Calculated properties

PtPd2Cu in P4/mmm; DFT-PBEsol; elastic tensor component C13 195.7 GPa; elastic tensor component C33 272.6 GPa; elastic tensor component C44 97.96 GPa; VRH Poisson's ratio 0.361; longitudinal wave velocity of the polycrystalline aggregate 4.651 km/s; transverse sound velocity vt of the polycrystalline aggregate 2.168 km/s
Mg3Nb6O11 in P-3m1, -0.75% biaxial strain in the (10-10) plane; LC-ωPBE; calculated minimum direct energy gap 6.782 eV
InSb2Se4 in C2/m, C2/m configuration, 47% heteroatomic pairs; r2SCAN+D3(BJ); calculated VBM–CBM gap 0.0 eV
Hf4Ni3Co in Pmmm; DFT-PBEsol; atomic volume 15 A^3/atom
tetragonal Cu2CdGeSe4, (001) biaxial strain, ε = -2%; DFT-HSE06; calculated VBM–CBM gap 0.9 eV; vs measured: unstrained Cu2CdGeSe4 (stannite, I-42m): band gap 1.29 eV (300 K, indirect)
Y2SiSe in R-3m; DFT-r2SCAN; atomic volume 25 A^3/atom
HMnOI in Cmc21; DFT-HSE06; magnetic moment 0.0 μB per atom
CrAg3Te4 in P-42m; DFT-r2SCAN; atomic volume 29 A^3/atom
C8H7NSe2 in P21; HSE06+D3; average Se-site bond length (first coordination sphere) 1.782 Å
Cs2NaSmCl6 in Fm-3m, pressurized to 4 GPa; DFT-r2SCAN; electronic DOS in a window of about ±0.2 eV centered on the Fermi energy 0.818 states/eV per atom; spin polarisation near the Fermi level 100 %; maximum spin magnetic moment on a single atom 4.963 μ_B
Nb6IrCo in I4/mmm, on the lattice of V6IrCo; DFT-PBEsol; average nearest-neighbor distance ⟨dNN⟩ 2.535 Å; average Nb-site bond length (first coordination sphere) 2.676 Å
ScSi2 in Cmcm, +1.5% shear strain between [010] and [100]; vdW-DF3-opt2; electronic DOS in a window of about ±0.2 eV centered on the Fermi energy 0.389 states/eV per atom